crystal, space group, method, result, lab value
triclinic ScSeTe, P1̄, SevenNet-l3i5 (machine-learned potential), shear modulus (Hill average) 17.16 GPa; Young's modulus (Hill average) 43.99 GPa; Poisson's ratio (Hill average) 0.282; longitudinal speed of sound in a polycrystal 3.296 km/s; transverse speed of sound in a polycrystal 1.817 km/s; elastic Debye temperature 201.5 K, -
pyrite-type SiO2, Pa-3, PBEsol, shear modulus (Hill average) 226.3 GPa; Young's modulus (Hill average) 553.1 GPa; elastic constant C11 657.8 GPa; elastic constant C12 168.3 GPa; elastic constant C44 214.8 GPa, "SiO2 (amorphous): shear modulus 31.1 GPa; SiO2 (amorphous, fused quartz): Young's modulus 73 GPa"